Computed values

When KLiLa5MoTc4O18 (P1, no. 1) is calculated with HSE06, the magnetization M is 0.1 μB per atom.

We ran r2SCAN+U on CuCrTiO4 (P2/m) and found that its magnetization M is 0.0 μB per atom.

We ran r2SCAN+rVV10 on GaC3N5 (P2_1/c, no. 14) and found that its magnetization M is 0.0 μB per atom.

When Ta2O2N (P-6c2, no. 188) is calculated with r2SCAN, the magnetization M is 0.0 μB per atom.

We ran r2SCAN on Cu3ZrO4 (P1, no. 1) and found that its magnetization M is 0.0 μB per atom.

When SrTiO2 (Cmcm, no. 63) is calculated with r2SCAN+U, the magnetization M is 0.0 μB per atom.

We ran r2SCAN on strontium zirconate (C2/c, no. 15) and found that its magnetization M is 0.0 μB per atom.

When TiTaNb3Te2Se6 (P6_3/mmc, no. 194) is calculated with PBEsol (remark: the magnetic order is undecided), the magnetization M is 0.0 μB per atom.

When Ce3Pr (Pm-3m) is calculated with r2SCAN (remark: 4f moments left out; the magnetic order is undecided), the magnetization M is 0.3 μB per atom.

We ran HSE06 on BaTcO3 (P6_3/mmc, no. 194) and found that its magnetization M is 0.0 μB per atom.

When Y3WN5 (P2_1/m, no. 11) is calculated with r2SCAN, the magnetization M is 0.0 μB per atom.

When Gd2PdAuSe5 (P2_1/m, no. 11) is calculated with r2SCAN+rVV10 (remark: the magnetic order is undecided), the magnetization M is 1.6 μB per atom.